r²SCAN predicts that YRu2P2 (I4/mmm) has a resistivity from phonons at 300 K (in the basal plane) of 31.46 μΩ cm, a resistivity from phonons at 300 K (along c) of 13.06 μΩ cm, an electron-phonon coupling constant λ of 0.416 and an electrons' mean free path at 300 K of 8.592 nm.
GGA-PBEsol gives Ti4CdC2P (P-6m2) (on the lattice of Ti4InC2P) a resistivity from phonons at 300 K (in the basal plane) of 21.16 μΩ cm, a resistivity from phonons at 300 K (along c) of 124.7 μΩ cm, an electron-phonon coupling constant λ of 0.422 and an electrons' mean free path at 300 K of 4.444 nm.
r²SCAN gives SrCuIn2Sn (I4mm) a resistivity from phonons at 300 K (in the basal plane) of 10.47 μΩ cm, a resistivity from phonons at 300 K (along c) of 37.91 μΩ cm, an electron-phonon coupling constant λ of 0.260 and an electrons' mean free path at 300 K of 17.43 nm.
GGA-PBEsol gives body-centered tetragonal In a resistivity from phonons at 300 K (in the basal plane) of 7.278 μΩ cm, a resistivity from phonons at 300 K (along c) of 7.513 μΩ cm, an electron-phonon coupling constant λ of 0.854 and an electrons' mean free path at 300 K of 10.18 nm. Experiment gives it a resistivity of 8.33 μΩ cm (in the basal plane, 298 K), a resistivity of 8 μΩ cm (tetragonal, single crystal, along c, 298 K) and an electron–phonon coupling constant of 0.805 (tunnelling).
r²SCAN predicts that LaCuAlSi2 (I-4m2) has a resistivity from phonons at 300 K (in the basal plane) of 39.07 μΩ cm, a resistivity from phonons at 300 K (along c) of 15.69 μΩ cm, an electron-phonon coupling constant λ of 0.523 and an electrons' mean free path at 300 K of 6.019 nm.
r²SCAN gives Pt5Zn3 (R-3m) a resistivity from phonons at 300 K (in the basal plane) of 8.529 μΩ cm, a resistivity from phonons at 300 K (along c) of 30.89 μΩ cm, an electron-phonon coupling constant λ of 0.287 and an electrons' mean free path at 300 K of 10.86 nm.
r²SCAN predicts that MgNi2B2 (I4/mmm) has a resistivity from phonons at 300 K (in the basal plane) of 16.60 μΩ cm, a resistivity from phonons at 300 K (along c) of 12.94 μΩ cm, an electron-phonon coupling constant λ of 0.442 and an electrons' mean free path at 300 K of 5.972 nm.
r²SCAN predicts that Ca2YMg3 (P4/mmm) has a resistivity from phonons at 300 K (in the basal plane) of 20.19 μΩ cm, a resistivity from phonons at 300 K (along c) of 22.41 μΩ cm, an electron-phonon coupling constant λ of 0.317 and an electrons' mean free path at 300 K of 7.239 nm.
r²SCAN gives ZrCo2P2 (P-3m1) a resistivity from phonons at 300 K (in the basal plane) of 42.15 μΩ cm, a resistivity from phonons at 300 K (along c) of 34.45 μΩ cm, an electron-phonon coupling constant λ of 0.609 and an electrons' mean free path at 300 K of 2.994 nm.
GGA-PBEsol predicts that Na5Sn2 (R-3m) has a resistivity from phonons at 300 K (in the basal plane) of 28.31 μΩ cm, a resistivity from phonons at 300 K (along c) of 49.03 μΩ cm, an electron-phonon coupling constant λ of 0.234 and an electrons' mean free path at 300 K of 11.76 nm.
r²SCAN predicts that AuAg2Sn (I-4m2) has a resistivity from phonons at 300 K (in the basal plane) of 10.59 μΩ cm, a resistivity from phonons at 300 K (along c) of 14.65 μΩ cm, an electron-phonon coupling constant λ of 0.353 and an electrons' mean free path at 300 K of 13.41 nm.
r²SCAN gives Ti3C2Ga MAX phase a resistivity from phonons at 300 K (in the basal plane) of 13.53 μΩ cm, a resistivity from phonons at 300 K (along c) of 73.96 μΩ cm, an electron-phonon coupling constant λ of 0.227 and an electrons' mean free path at 300 K of 10.40 nm.
r²SCAN gives NiAs-type ScTe a resistivity from phonons at 300 K (in the basal plane) of 62.50 μΩ cm, a resistivity from phonons at 300 K (along c) of 27.25 μΩ cm, an electron-phonon coupling constant λ of 0.334 and an electrons' mean free path at 300 K of 4.795 nm.
r²SCAN gives LaIrAl5 (P4/mmm) a resistivity from phonons at 300 K (in the basal plane) of 10.68 μΩ cm, a resistivity from phonons at 300 K (along c) of 36.16 μΩ cm, an electron-phonon coupling constant λ of 0.267 and an electrons' mean free path at 300 K of 14.43 nm.
r²SCAN gives RuCu5 (R32) a resistivity from phonons at 300 K (in the basal plane) of 20.06 μΩ cm, a resistivity from phonons at 300 K (along c) of 27.31 μΩ cm, an electron-phonon coupling constant λ of 0.175 and an electrons' mean free path at 300 K of 6.888 nm.
GGA-PBEsol predicts that Sc2Y (I4/mmm) has a resistivity from phonons at 300 K (in the basal plane) of 44.35 μΩ cm, a resistivity from phonons at 300 K (along c) of 71.87 μΩ cm, an electron-phonon coupling constant λ of 0.556 and an electrons' mean free path at 300 K of 2.290 nm.
r²SCAN gives TaZrCN (P63mc) (on the lattice of TaNbCN) a resistivity from phonons at 300 K (in the basal plane) of 19.65 μΩ cm, a resistivity from phonons at 300 K (along c) of 60.37 μΩ cm, an electron-phonon coupling constant λ of 0.428 and an electrons' mean free path at 300 K of 7.420 nm.
r²SCAN gives Mg2AuCu3 (R-3m) a resistivity from phonons at 300 K (in the basal plane) of 9.007 μΩ cm, a resistivity from phonons at 300 K (along c) of 10.48 μΩ cm, an electron-phonon coupling constant λ of 0.402 and an electrons' mean free path at 300 K of 11.02 nm.
r²SCAN gives CoCuSn4 (P4/mmm) a resistivity from phonons at 300 K (in the basal plane) of 16.44 μΩ cm, a resistivity from phonons at 300 K (along c) of 13.40 μΩ cm, an electron-phonon coupling constant λ of 0.282 and an electrons' mean free path at 300 K of 11.14 nm.
GGA-PBEsol predicts that Ru2Cu (R32) (on the lattice of Ru2Pt) (remark: doubtful) has a resistivity from phonons at 300 K (in the basal plane) of 130.8 μΩ cm, a resistivity from phonons at 300 K (along c) of 169.3 μΩ cm, an electron-phonon coupling constant λ of 1.088 and an electrons' mean free path at 300 K of 1.091 nm.
r²SCAN gives AuCu2Sn (I-4m2) a resistivity from phonons at 300 K (in the basal plane) of 11.44 μΩ cm, a resistivity from phonons at 300 K (along c) of 13.81 μΩ cm, an electron-phonon coupling constant λ of 0.461 and an electrons' mean free path at 300 K of 9.342 nm.
GGA-PBEsol gives ReRh3 (P63/mmc) a resistivity from phonons at 300 K (in the basal plane) of 26.10 μΩ cm, a resistivity from phonons at 300 K (along c) of 39.20 μΩ cm, an electron-phonon coupling constant λ of 0.434 and an electrons' mean free path at 300 K of 4.044 nm.
GGA-PBEsol predicts that LaAuGa3 (I4mm) has a resistivity from phonons at 300 K (in the basal plane) of 20.25 μΩ cm, a resistivity from phonons at 300 K (along c) of 23.51 μΩ cm, an electron-phonon coupling constant λ of 0.322 and an electrons' mean free path at 300 K of 10.88 nm.
r²SCAN predicts that VIr3 (P63/mmc) has a resistivity from phonons at 300 K (in the basal plane) of 14.05 μΩ cm, a resistivity from phonons at 300 K (along c) of 9.307 μΩ cm, an electron-phonon coupling constant λ of 0.252 and an electrons' mean free path at 300 K of 12.99 nm.
GGA-PBEsol predicts that NiCu2 (I4/mmm) has a resistivity from phonons at 300 K (in the basal plane) of 2.859 μΩ cm, a resistivity from phonons at 300 K (along c) of 3.000 μΩ cm, an electron-phonon coupling constant λ of 0.132 and an electrons' mean free path at 300 K of 25.86 nm.
r²SCAN gives Y3PdAl5 (P-62m) a resistivity from phonons at 300 K (in the basal plane) of 23.73 μΩ cm, a resistivity from phonons at 300 K (along c) of 23.49 μΩ cm, an electron-phonon coupling constant λ of 0.200 and an electrons' mean free path at 300 K of 11.64 nm.
r²SCAN predicts that Ti3ZnC2 MAX phase has a resistivity from phonons at 300 K (in the basal plane) of 17.87 μΩ cm, a resistivity from phonons at 300 K (along c) of 76.40 μΩ cm, an electron-phonon coupling constant λ of 0.280 and an electrons' mean free path at 300 K of 8.458 nm.
r²SCAN gives CaTiCu2Ge (I-4m2) a resistivity from phonons at 300 K (in the basal plane) of 54.84 μΩ cm, a resistivity from phonons at 300 K (along c) of 252.8 μΩ cm, an electron-phonon coupling constant λ of 0.369 and an electrons' mean free path at 300 K of 3.559 nm.
r²SCAN predicts that AgNi2InSb (P3m1) (on the lattice of CoNi2InSb) has a resistivity from phonons at 300 K (in the basal plane) of 5.919 μΩ cm, a resistivity from phonons at 300 K (along c) of 16.51 μΩ cm, an electron-phonon coupling constant λ of 0.177 and an electrons' mean free path at 300 K of 17.24 nm.
r²SCAN predicts that VW3 (P4/mmm) has a resistivity from phonons at 300 K (in the basal plane) of 4.385 μΩ cm, a resistivity from phonons at 300 K (along c) of 4.358 μΩ cm, an electron-phonon coupling constant λ of 0.157 and an electrons' mean free path at 300 K of 25.65 nm.
r²SCAN predicts that YNi2GeP (I4mm) has a resistivity from phonons at 300 K (in the basal plane) of 22.47 μΩ cm, a resistivity from phonons at 300 K (along c) of 11.04 μΩ cm, an electron-phonon coupling constant λ of 0.332 and an electrons' mean free path at 300 K of 8.104 nm.
r²SCAN gives C15 ZrCo2 (-0.8% uniaxial strain along [001]) a resistivity from phonons at 300 K (in the basal plane) of 44.92 μΩ cm, a resistivity from phonons at 300 K (along c) of 45.36 μΩ cm, an electron-phonon coupling constant λ of 0.557 and an electrons' mean free path at 300 K of 2.074 nm.